At the transition-state theory on HSE06-D3(BJ)//r2SCAN+rVV10 level, the reaction OH* + BuSH → SBu* + H2O (BuSH = butanethiol) on wurtzite CoO(0001) with 5.7 bridging OH per nm² (a model of cobalt's native oxide) (1.40 nm² cell, gas at 10 Pa) (remark: r2SCAN+rVV10 missed its lab check on sticking probabilities; includes a rearrangement of the surface) shows an Ea(from adsorbed state, 250 °C) in the Arrhenius rate law of 0.09 eV and a log10(k/s⁻¹) from the adsorbed state at 250 °C of 11.6.

At the transition-state theory on optB88-vdW//r2SCAN+rVV10 level, the reaction [C4H11O2Si]* + Ru(tmm)(CO)3 → [C4H11O2Si]Ru(tmm)(CO)2* + CO (Ru(tmm)(CO)3 = tricarbonyl(trimethylenemethane)ruthenium) at a full inhibitor layer of butyltrihydroxysilane (bound by Si(nBu)(OH)3 + H* → SiC4H11O2* + H2O; 2.8 per nm²) on amorphous SiO2 surface with an OH density of 4.1 nm⁻² (1.45 nm² cell, gas at 10 Pa) (remark: not checked against measurements; an unconfirmed saddle; one patch of a glass that a learned potential made; the slab has a lower form; with estimated vibrations) shows an Ea(from adsorbed state, 250 °C) in the Arrhenius rate law of 1.54 eV, a log10(k/s⁻¹) from the adsorbed state at 250 °C of -2.9, a log10 kr (reverse reaction, kr in s⁻¹) at 250 °C of 9.6 and a log10 of the probability of reaction per gas-surface collision at 250 °C of -12.8.

At the transition-state theory on ωB97M-V//r2SCAN+rVV10 level, the reaction Ru(dmbd)(CO)2* + H2 → Ru(dmbd)(CO)2(H2) (which leaves the surface) on amorphous Si3N4 with 4.3 NH2 and 4.3 NH per nm², carrying the product of Ru(dmbd)(CO)3 → Ru(dmbd)(CO)2* + CO (1.16 nm² cell, gas at 10 Pa) (remark: not checked against measurements; its edge-sharing tetrahedra may be unusually reactive; one patch of a glass that a learned potential made; the slab has a lower form) shows an Ea(from adsorbed state, 250 °C) in the Arrhenius rate law of 1.07 eV, a log10(k/s⁻¹) from the adsorbed state at 250 °C of 2.9, a log10 kr (reverse reaction, kr in s⁻¹) at 250 °C of 7.1, an activation energy from the local Arrhenius slope for gaseous product desorption at 250 °C of 0.59 eV, a decadic logarithm of the rate constant for release of the gaseous product from the surface in s⁻¹ at 250 °C of 11.9 and a log10 of the probability of reaction per gas-surface collision at 250 °C of -10.2.

At the transition-state theory on rev-vdW-DF2//r2SCAN+rVV10 level, the reaction HfCl4 → HfCl3* + Cl* at a full inhibitor layer of (dimethylamino)trimethylsilane (bound by SiMe3(NMe2) → SiC5H14N* + ½ H2; 2.0 per nm²) on clean (100) facet of Cu (1.01 nm² cell, gas at 10 Pa) (remark: not checked against measurements; from a constrained structure, not a true saddle; the inhibitors move aside, over an unknown barrier; the top may be a constrained point on the way into the layer; with estimated vibrations) shows an Ea(from adsorbed state, 250 °C) in the Arrhenius rate law of 1.09 eV, a log10(k/s⁻¹) from the adsorbed state at 250 °C of 3.0, a log10 kr (reverse reaction, kr in s⁻¹) at 250 °C of 3.5 and a base-10 logarithm of the per-site forward rate in s⁻¹ at 250 °C, assuming no reverse reaction of -2.7.